Calculated properties

compound; space group; case; theory; remark; isotropic ⁵⁷Fe hyperfine coupling a [MHz]; axial ⁵⁷Fe hyperfine coupling b (A∥ = a + 2b) [MHz]
cubic Y2O3; Ia-3; Fe on Y's site, charge -1, spin 2, on the Y site with 6 O at a mean 2.28 Å, about Ci symmetry, nucleus: Fe with 6 O at 2.22 to 2.31 Å, part of the defect and with the most spin; r2SCAN on HSE06 geometries; "transition-metal guests' couplings missed their lab check; the orbital term is left out, and may be large"; -19.8; -4.86